First-principles data

Crystal & Space group & System & Theory & Remark & Result \\
\hline
(110) TiCs$_{2}$Cl$_{4}$Br$_{2}$ surface & Imm2 & thickness t = 12.0 Å & PBEsol & - & ionization potential (IP) 6.15 eV \\
(001) rock-salt indium(III) nitride surface & Fm-3m & thickness t = 7.0 Å & PBEsol & doubtful & electronic density of states near the Fermi level (within about 0.2 eV) 0.123 states/eV per atom \\
V5Si3 & P63/mcm & neutral C interstitial, 32-atom cell, V-rich & r2SCAN & doubtful: it includes the strain energy of another functional's geometry & ΔE$_{f}$ -2.41 eV \\
Sn$_{2}$GeSiO$_{8}$ & C2/m & neutral antisite Si on the Sn sublattice (Si$_{\mathrm{Sn}}$), 36-atom cell, chemical potentials of the pure elements & rSCAN & doubtful: it includes the strain energy of another functional's geometry & ΔE$_{f}$ -2.25 eV \\
In2AlGa3N6 & P1 & - & SevenNet-0 (machine-learned potential) & - & polycrystalline longitudinal elastic wave velocity v$_{l}$ 6.693 km/s; speed of sound (shear waves, polycrystal) 3.617 km/s; Debye temperature Θ$_{D}$ from the average sound velocity 514.1 K \\
Ge3Si11 & Cm & neutral Ge vacancy (site 3 of 3), 56-atom cell & RPBE & - & total spin moment per cell 0.088 μ_B; largest on-site spin moment 0.009 μ_B \\
(11-20) Si$_{3}$C surface & R3m & thickness t = 16.5 Å & PBE & - & vacuum work function 4.58 eV \\
(110) InScYN$_{3}$ surface & I4mm & thickness t = 7.0 Å & HSE06 & - & ionization potential (IP) 4.25 eV \\
Ge$_{2}$Sc$_{2}$Se$_{5}$ & P-3m1 & two-dimensional structure, 2-layer-thick film & HSE06 & - & calculated smallest valence-to-conduction band gap at the same k-point 1.279 eV \\
(11-20) Zn$_{2}$Ca$_{2}$S$_{3}$Se surface & P3m1 & thickness t = 4.2 Å & r2SCAN & - & ionization potential (IP) 5.81 eV \\
elemental mercury (Hg) & P6/mmm & (11-20) surface plane, thickness t = 5.6 Å & PBEsol & - & ionization potential (IP) 4.33 eV \\
MoW$_{2}$Ge$_{2}$Si$_{4}$ & Imm2 & neutral W-site vacancy (V$_{\mathrm{W}}$), 27-atom cell, chemical potentials of the pure elements & PBE & - & ΔE$_{f}$ 2.56 eV \\
gallium germanium telluride (GaGeTe) & R-3m & - & LDA & - & calculated energy gap between occupied and unoccupied states 0.139 eV \\
Na2Se & - & (110) film, about 10 Å thick, with Ag for the outermost Na & PBEsol & - & calculated smallest valence-to-conduction band gap at the same k-point 0.520 eV \\
Te2Se & C2 & Br substituting for Se, 1 in 8 & PET-OMAD-S+D3(BJ) (machine-learned potential) & doubtful & substitution energy E$_{sub}$ -0.59 eV \\
iron tetraboride (FeB$_{4}$) & - & (010) slab, ~8 Å thick & PBE & doubtful & vacuum work function 5.76 eV \\